## Nb3Se4 [P6_3/m, no. 176], point defect Rh_Nb, sublattice concentration 1/12
HSE06 results
mean density of states in a window of roughly ±0.4 eV centred on E_F: 0.246 states/eV per atom

## Co3Cu2 [Cm, no. 8]
PBEsol results
mean density of states in a window of roughly ±0.4 eV centred on E_F: 1.019 states/eV per atom
spin polarisation of the electronic states near the Fermi level: -61.45 %
max. atomic spin moment m_s: 1.613 μB

## Co2Ni3Si10 [I4/mmm, no. 139]
AM05 results
mean density of states in a window of roughly ±0.4 eV centred on E_F: 0.178 states/eV per atom

## Sr2Al3Sn [R-3m, no. 166]
HSEsol results
mean density of states in a window of roughly ±0.4 eV centred on E_F: 0.334 states/eV per atom

## VW4O12 [I4/mmm], neutral V interstitial, 34-atom cell
PBEsol results
mean density of states in a window of roughly ±0.4 eV centred on E_F: 0.499 states/eV per atom
spin polarisation of the electronic states near the Fermi level: 49.54 %
net spin magnetisation per cell: 7.466 μB
max. atomic spin moment m_s: 2.058 μB

## TaPd [P4/nmm, no. 129]
LDA results
mean density of states in a window of roughly ±0.4 eV centred on E_F: 0.633 states/eV per atom

## 6R-tantalum disulfide [R3m, no. 160], point defect I_S (site 1 of 4), 2.78% I substitution
vdW-DF-C09 results
remark: doubtful: the cells may differ in a second way, such as a distortion that only some of them made, so their differences needn't come from the stated change
mean density of states in a window of roughly ±0.4 eV centred on E_F: 0.466 states/eV per atom

## La3Pd4Zn4 [C2/m, no. 12], point defect Li_Pd (next to 3 La and 6 Zn), sublattice concentration 1/12
r²SCAN results
mean density of states in a window of roughly ±0.4 eV centred on E_F: 0.541 states/eV per atom

## TiMo3Te8 [Pmm2, no. 25], neutral point defect V_Te (site 2 of 4), 24 atoms/cell
LDA results
mean density of states in a window of roughly ±0.4 eV centred on E_F: 0.610 states/eV per atom

## TaNb7AsP7 [P2], neutral As-on-Nb antisite (site 3 of 5), 32-atom cell
r²SCAN results
mean density of states in a window of roughly ±0.4 eV centred on E_F: 0.329 states/eV per atom

## BaMg2Au4Zn [R-3m, no. 166]
r²SCAN results
mean density of states in a window of roughly ±0.4 eV centred on E_F: 0.363 states/eV per atom

## ZrPd2Au [I4/mmm, no. 139]
r2SCAN+SOC results
mean density of states in a window of roughly ±0.4 eV centred on E_F: 0.329 states/eV per atom

## TiAl3-type Pd3In [I4/mmm], Ag substituting for Pd (site 1 of 2), 1 in 24
HISS results
mean density of states in a window of roughly ±0.4 eV centred on E_F: 0.238 states/eV per atom

## Np2Se5 [P42/nmc]
optB86b-vdW+SOC results
mean density of states in a window of roughly ±0.4 eV centred on E_F: 1.519 states/eV per atom
maximum absolute local orbital moment: 3.157 μB

## YMn8Fe4 [I4/mmm, no. 139], neutral point defect V_Mn (10-fold site), 26 atoms/cell
HSE06 results
mean density of states in a window of roughly ±0.4 eV centred on E_F: 0.483 states/eV per atom
spin polarisation of the electronic states near the Fermi level: -43.73 %
net spin magnetisation per cell: 79.05 μB
max. atomic spin moment m_s: 4.090 μB

## Ti2PtPd [Cmmm], neutral Pt-on-Ti antisite, 32-atom cell
PBEsol results
mean density of states in a window of roughly ±0.4 eV centred on E_F: 1.040 states/eV per atom

## WFe4Zn [F-43m, no. 216]
r2SCAN+rVV10 results
mean density of states in a window of roughly ±0.4 eV centred on E_F: 0.594 states/eV per atom
spin polarisation of the electronic states near the Fermi level: 18.35 %
max. atomic spin moment m_s: 2.283 μB

## CaMg11Pd [C2/m, no. 12], neutral point defect V_Ca, 52 atoms/cell
r²SCAN results
mean density of states in a window of roughly ±0.4 eV centred on E_F: 0.447 states/eV per atom

## Zr6ZnBiSb [P-6, no. 174]
WC results
mean density of states in a window of roughly ±0.4 eV centred on E_F: 0.764 states/eV per atom

## Sc4RuInGa2 [R-3m], neutral Ru vacancy, 32-atom cell
SCAN+rVV10 results
mean density of states in a window of roughly ±0.4 eV centred on E_F: 0.442 states/eV per atom

## La2Ag3Cu2 [C2/m, no. 12], neutral point defect N_i, 28 atoms/cell
PBEsol results
mean density of states in a window of roughly ±0.4 eV centred on E_F: 0.551 states/eV per atom

## SnGe6 [Imm2, no. 44]
r²SCAN results
mean density of states in a window of roughly ±0.4 eV centred on E_F: 0.033 states/eV per atom

## Sr3TaAl2O9 [P-3m1, no. 164], point defect Ca_Sr (site 2 of 2), sublattice concentration 1/9
r2SCAN+SOC results
mean density of states in a window of roughly ±0.4 eV centred on E_F: 0.342 states/eV per atom

## La2YAg6Al6 [Fmmm, no. 69]
PBEsol results
mean density of states in a window of roughly ±0.4 eV centred on E_F: 0.556 states/eV per atom
excess enthalpy over a mechanical mixture of I4/mmm YAg2Al2 and I4/mmm LaAg2Al2: 0.399 meV/atom